First-principles data

We ran vdW-DF-C09 on In4C3 (R-3m, rhombohedral) and found that its theoretical band gap is 0.00 eV.
When In5GaAs2Sb4 (Cm, monoclinic) (under biaxial strain of +1% in the (010) plane) is calculated with sX-LDA, the theoretical band gap is 0.00 eV.
We ran HSE06 on Cs2GaInI6 (P4/mmm) (on the lattice of Cs2LuInI6) and found that its theoretical band gap is 0.00 eV.
We ran HSE06 on WAs2 (Cmc21, orthorhombic) and found that its theoretical band gap is 0.00 eV.
When Cd4Sn3S2Te5 (Cm, monoclinic) (lattice fixed to that of Pb4Sn3S2Te5) is calculated with HSE06, the theoretical band gap is 0.72 eV.
When TaNb2MoCo8 (P3m1) (at 10 GPa) is calculated with HSE06, the theoretical band gap is 0.00 eV.
When Mn3Fe4Co (P2/m, monoclinic) (at 20 GPa) is calculated with BEEF-vdW, the theoretical band gap is 0.00 eV.
We ran OFR2 on ZrMn2Pd9 (P4/mmm, tetragonal) (-1.2% strain applied along the [100] axis) and found that its theoretical band gap is 0.00 eV.
We ran HSE06 on ramsdellite TiO2 (Pnma) (+2.4% uniaxial strain along [001], other dimensions held) and found that its theoretical band gap is 4.12 eV. Measurements on TiO2 (TiO2(B)) find a band gap of 3.0 eV (n-type).
When PtSeO4 (Cmcm) (at 5 GPa) is calculated with evGW@r2SCAN, the theoretical band gap is 1.84 eV.
When CO2 (Pbcn) (at 3 GPa) is calculated with r2SCAN+D3(BJ)-ATM, the theoretical band gap is 7.46 eV.
When Te2Se (P63mc, hexagonal) is calculated with rev-vdW-DF2, the theoretical band gap is 0.27 eV.
We ran HSE06 on Ti4CoCu3 (I4mm, tetragonal) (+1.6% (001) biaxial strain, out-of-plane dimension fixed) and found that its theoretical band gap is 0.00 eV.
When delafossite AgInO2 (R-3m, rhombohedral) is calculated with HSE06, the theoretical band gap is 1.64 eV. As measured, it has a band gap of 2.0 eV.
We ran LDA on Hf4MnCu (P4/mmm, tetragonal) and found that its theoretical band gap is 0.00 eV.
We ran OFR2 on TiNb4 (I4/m, tetragonal) (at 3 GPa) and found that its theoretical band gap is 0.00 eV.
When NiZnCl6 (R-3, rhombohedral) (lattice fixed to that of NiCuCl6) is calculated with SCAN+rVV10, the theoretical band gap is 0.51 eV.
We ran PBEsol+SOC on ZrNbC2 (P4/mmm, tetragonal) (lattice fixed to that of TiNbC2) and found that its theoretical band gap is 0.00 eV.
We ran HSE06 on TiMnTe4 (P-3m1, trigonal) (+3% (0001) biaxial strain, out-of-plane dimension fixed) and found that its theoretical band gap is 0.00 eV.
We ran MGGAC on rock salt CdO (under biaxial strain of +1.6% in the (001) plane) and found that its theoretical band gap is 0.19 eV. Experimentally, CdO (Fm-3m) has an optical gap of 2.29 eV (polycrystal, direct, Burstein-shifted, electron concentration 0.9 to 1.6e20 cm-3, photocurrent quantum yield spectra).
We ran HSE06 on PbAg2GeO4 (I222, orthorhombic) (at 12 GPa) and found that its theoretical band gap is 2.01 eV.
When Co2Ag2CuRu (C2/m) is calculated with PBEsol+DMFT, the theoretical band gap is 0.00 eV.
We ran HSE06 on CdGaSbS (R3m, rhombohedral) (+3% (11-20) biaxial strain, out-of-plane dimension fixed) and found that its theoretical band gap is 0.50 eV.
We ran evGW0@r2SCAN on He (Im-3m) and found that its theoretical band gap is 28.09 eV.
When MoRu6Co (Cmm2, orthorhombic) (+0.8% strain applied along the [010] axis) is calculated with PBEsol, the theoretical band gap is 0.00 eV.
When VCrB4 (Pmma, orthorhombic) (lattice fixed to that of VWB4) is calculated with PBEsol, the theoretical band gap is 0.00 eV.
When InGa2AlAs4 (Pm, monoclinic) (+0.75% strain applied along the [100] axis) is calculated with LDA, the theoretical band gap is 0.00 eV.
We ran HSE12 on MgSiB4 (P6/mmm, hexagonal) (lattice fixed to that of MgAlB4) and found that its theoretical band gap is 0.00 eV.
We ran rSCAN on beta-CsPbBr3 (-3% strain applied along the [100] axis) and found that its theoretical band gap is 2.20 eV.
We ran HSE03 on Lu3As2Se (P-3m1, trigonal) and found that its theoretical band gap is 0.00 eV.
When InAl2GaP3As (Pm, monoclinic) is calculated with B3LYP, the theoretical band gap is 2.60 eV.
When Li5HF4 (R-3m, rhombohedral) (+4.5% (0001) biaxial strain, out-of-plane dimension fixed) is calculated with DD-RSH-CAM (remark: doubtful: the k-mesh, or the interpolation on it, may be too coarse), the theoretical band gap is 8.93 eV.